Computed values

crystal; space group; system; functional; remark; conduction band minimum below the vacuum level [eV]
AlGaBAs3; Imm2, #44; (1 0 0) slab, slab thickness = 9.4 Å; r2SCAN+D3(BJ); -; 4.79
HfS2 (hafnium disulphide); Fd-3m, #227; (0 0 1) slab, slab thickness = 5.1 Å; HSE06; -; 4.14
MoWSeTe3; Pmn21, #31; isolated sheet, 1L; LDA; doubtful; 4.19
Zn2MgSSe2; I-4m2, #119; (1 0 0) slab, slab thickness = 9.9 Å; r2SCAN-L; -; 3.54
AuGaS2; Cc; (010) surface, 16.8 Å film; EV93; -; 3.49
Ga4InSb5; Imm2, #44; (1 0 0) slab, slab thickness = 4.4 Å; r2SCAN; -; 3.83
AgHS; Ama2, #40; (1 1 0) slab, slab thickness = 10.8 Å; PBEsol; -; 3.77
SrCO3; Ama2; (110) surface, 8.0 Å film; r2SCAN+D4; -; 1.11
PdRb2SSe; Cmc21, #36; (1 0 0) slab, slab thickness = 7.4 Å; MS-PBEl; -; 1.68
Tl2Se3; C2/c; (010) surface, 12.6 Å film; r2SCAN; -; 3.76
NaK4At5; R-3m, #166; (11-20) slab, slab thickness = 7.5 Å; PBEsol; -; 2.37
Sn2Mo2S5Se3; Cm; sheet, 2 layers; HSE06+D3; doubtful; 4.89